PdAg2Cu3Sn2 intermetallic (space group Pm), uniaxial [100] strain of -2.4% by WC -> near-Fermi-level density of states (DOS, window half-width ≈ 0.2 eV) 0.327 states/eV per atom
lithium vanadium niobium oxide (Li2VNbO6) (space group P4/m) by DFT (PBEsol) (remark: without LO-TO splitting) -> highest phonon wavenumber at q = 0 (without LO–TO splitting) 846 cm⁻¹
RuFe2Pt intermetallic (space group P4/mmm), biaxial ε_∥ = +1%, (001) plane by r2SCAN meta-GGA -> near-Fermi-level density of states (DOS, window half-width ≈ 0.4 eV) 0.666 states/eV per atom, largest on-site spin moment 3.122 μB
Al6P4SbAs (space group Cm) by PET-OMAD-S+D3(BJ) (machine-learned potential) -> lowest Γ-point phonon frequency excluding acoustic modes (imaginary reported as negative) 69.86 cm⁻¹